First-principles data

PBEsol predicts that rhombohedral CuSnAsTe (R3m) has a B$_0$ of 58 GPa.
r²SCAN gives InGa2Al (P4/mmm) (remark: doubtful) a Fermi velocity averaged over the Fermi surface of 11.97 10⁵ m/s.
r²SCAN predicts that orthorhombic aluminum monoxide (Immm) has a cell volume per atom of 12.5 Å^3/atom.
PET-OMat-S (machine-learned potential) predicts that cubic ordered Sr$_{0.25}$Ca$_{0.75}$Cl$_2$ (Pm$\bar{3}$m) (remark: doubtful: the cell and its end members may not have kept one structure) has an energy of mixing ΔE$_{mix}$ (reference states: SrCl$_2$ and CaCl$_2$, both in space group Fm$\bar{3}$m) of 5.326 meV per atom.